DFT results

1. Mn at a Σ = 13 (510)[001] symmetric tilt GB in face-centred cubic Cu, one solute atom per 0.98 nm²: r2SCAN meta-GGA (remark: only its sign was checked against measurements) Rice-Wang embrittlement energy per solute atom, signed negative for embrittlers and positive for cohesion enhancers, solute at its lowest-energy site on either fracture surface 0.40 eV, areal change in separation energy caused by the solute, for the most favorable site on either fracture surface 0.07 J m-2
2. Zr at the Σ3 (110) twist grain boundary in bcc Mo, one solute atom per 0.84 nm²: RPBE (remark: only its sign in r2SCAN was checked against measurements) Rice-Wang embrittlement energy per solute atom, signed negative for embrittlers and positive for cohesion enhancers, solute at its lowest-energy site on either fracture surface -0.93 eV
3. N atom at the [1-100]-axis symmetric tilt grain boundary on the (11-21) plane of hcp Ru, one solute atom per 0.84 nm²: RPBE (remark: only its sign in r2SCAN was checked against measurements) Rice-Wang embrittlement energy per solute atom, signed negative for embrittlers and positive for cohesion enhancers, solute at its lowest-energy site on either fracture surface -2.18 eV
4. chlorine substituting for copper at the metastable Σ5 (310)[001] symmetric tilt GB in θ-CuAl2, one solute atom per 0.91 nm²: r2SCAN meta-GGA (remark: not checked against measurements; a lower structure may exist) Rice-Wang embrittlement energy per solute atom, signed negative for embrittlers and positive for cohesion enhancers, solute at its lowest-energy site on either fracture surface -2.19 eV, areal change in separation energy caused by the solute, for the most favorable site on either fracture surface -0.39 J m-2, E(solute at its most stable site on either fracture surface) − E(solute substituted in bulk CuAl2) -4.01 eV